Computed values

At the B3LYP-D4/C-PCM level, Cd-Te cleavage TS with OH⁻ in water, Cd(OH)(H2O)2-TeH cluster model of CdTe (3 further explicit waters, etchant at 1 mol/L, hydrolysis; at this point: Cd-Te breaks) shows a r(Cd–Te_leaving) of 3.875 Å and an abs(ν_imag) of 42 cm-1.